DFT results

According to r²SCAN+SOC, Sr2O(OH)2 (space group P-3m1) has a spin-splitting energy ΔE (VB) of 0.00 meV, a valence-band spin-splitting coefficient α of 0.00 eV Å, a conduction-electron spin splitting of 0.00 meV and a SOC-induced spin-splitting parameter α (conduction band) of 0.00 eV Å. According to r²SCAN+SOC, CsAuO (space group I4/mmm) has a spin-splitting energy ΔE (VB) of 0.00 meV, a valence-band spin-splitting coefficient α of 0.00 eV Å, a conduction-electron spin splitting of 0.00 meV and a SOC-induced spin-splitting parameter α (conduction band) of 0.00 eV Å. According to r²SCAN+SOC, YPTeSe₃ (space group P1̄) has a spin-splitting energy ΔE (VB) of 0.00 meV, a valence-band spin-splitting coefficient α of 0.00 eV Å, a conduction-electron spin splitting of 0.00 meV and a SOC-induced spin-splitting parameter α (conduction band) of 0.00 eV Å. At the r²SCAN+SOC level, Rb₂W₂O₃(O₂)₄·3H₂O (space group P1̄) shows a spin-splitting energy ΔE (VB) of 0.00 meV, a valence-band spin-splitting coefficient α of 0.00 eV Å, a conduction-electron spin splitting of 0.00 meV and a SOC-induced spin-splitting parameter α (conduction band) of 0.00 eV Å. At the r²SCAN+SOC level, C₁₀H₁₃BrO₄S (space group P1̄) shows a spin-splitting energy ΔE (VB) of 0.00 meV, a valence-band spin-splitting coefficient α of 0.00 eV Å, a conduction-electron spin splitting of 0.00 meV and a SOC-induced spin-splitting parameter α (conduction band) of 0.00 eV Å. According to r²SCAN+SOC, AgBiGe₂S₆ (space group C2/c) has a spin-splitting energy ΔE (VB) of 0.00 meV, a valence-band spin-splitting coefficient α of 0.00 eV Å, a conduction-electron spin splitting of 0.00 meV and a SOC-induced spin-splitting parameter α (conduction band) of 0.00 eV Å. At the r²SCAN+SOC level, K₃Tl₃GeBr₈ (space group R3̄m) shows a spin-splitting energy ΔE (VB) of 0.00 meV, a valence-band spin-splitting coefficient α of 0.00 eV Å, a conduction-electron spin splitting of 0.00 meV and a SOC-induced spin-splitting parameter α (conduction band) of 0.00 eV Å. At the r²SCAN+SOC level, Na₃Ag₃ZnF₈ (space group R3̄m) shows a spin-splitting energy ΔE (VB) of 0.00 meV, a valence-band spin-splitting coefficient α of 0.00 eV Å, a conduction-electron spin splitting of 0.00 meV and a SOC-induced spin-splitting parameter α (conduction band) of 0.00 eV Å. According to r²SCAN+SOC, NaAcPdO₃ (space group Immm) has a spin-splitting energy ΔE (VB) of 0.00 meV, a valence-band spin-splitting coefficient α of 0.00 eV Å, a conduction-electron spin splitting of 0.00 meV and a SOC-induced spin-splitting parameter α (conduction band) of 0.00 eV Å. At the r²SCAN+SOC level, β-thorium tetrachloride shows a spin-splitting energy ΔE (VB) of 0.00 meV, a valence-band spin-splitting coefficient α of 0.00 eV Å, a conduction-electron spin splitting of 0.00 meV and a SOC-induced spin-splitting parameter α (conduction band) of 0.00 eV Å. At the r²SCAN+SOC level, C14H12Cl2Te2 (space group C2/c) shows a spin-splitting energy ΔE (VB) of 0.00 meV, a valence-band spin-splitting coefficient α of 0.00 eV Å, a conduction-electron spin splitting of 0.00 meV and a SOC-induced spin-splitting parameter α (conduction band) of 0.00 eV Å. At the r²SCAN+SOC level, BaSrGeO₄ (space group P2₁2₁2₁) shows a spin-splitting energy ΔE (VB) of 4 meV and a conduction-electron spin splitting of 0.00 meV.